Computed values

## MgHg3S4 (space group I-42m)
WC results
remark: doubtful: it includes the strain energy of another functional's geometry
energy of formation: -0.5 eV/atom

## K2CdGeS4 (space group C2)
PET-OMAD-S+D3(BJ) (machine-learned potential) results
energy of formation: -1.0 eV/atom

## ZnSiPSb (space group I2_12_12_1)
vdW-DF-cx results
remark: doubtful: it includes the strain energy of another functional's geometry
energy of formation: 0.0 eV/atom

## NbW2CN2 (space group Amm2)
PET-OMAD-S (machine-learned potential) results
energy of formation: -0.5 eV/atom

## ordered ScSe0.5Te0.5 (space group R-3m)
PET-OMat-S (machine-learned potential) results
energy of formation: -1.4 eV/atom

## Sc5TiW2Zn4 (space group I4mm)
PET-OMat-S (machine-learned potential) results
energy of formation: -0.1 eV/atom

## ordered Mg0.875Zn0.125 (space group P-6m2)
SCAN results
energy of formation: 0.0 eV/atom

## Mg6IrAg2 (space group P-3m1)
AM05 results
energy of formation: -0.1 eV/atom

## KMgZnBO3Br2 (space group R3)
r2SCAN results
energy of formation: -2.2 eV/atom

## GdSc3In2N6 (space group P3m1)
PBEsol results
energy of formation: -1.2 eV/atom

## Hf3Ge3N8 (space group R-3m)
PBEsol+SOC results
remark: doubtful: it includes the strain energy of another functional's geometry
energy of formation: -0.8 eV/atom

## PtAg3 (space group P63/mmc)
LAK results
remark: doubtful: it includes the strain energy of another functional's geometry
energy of formation: 0.0 eV/atom

## ordered SrI0.5Br1.5 (space group P-4m2)
AM05 results
remark: doubtful: it includes the strain energy of another functional's geometry
energy of formation: -2.0 eV/atom

## Zr3Pd2Zn (space group P4mm)
PBEsol results
energy of formation: -0.5 eV/atom

## ordered Sn0.75Ge0.25Se (space group Cm)
r2SCAN+rVV10 results
energy of formation: -0.3 eV/atom

## CaYSbS (space group R3m)
HSE06 results
remark: doubtful: it includes the strain energy of another functional's geometry
energy of formation: -1.7 eV/atom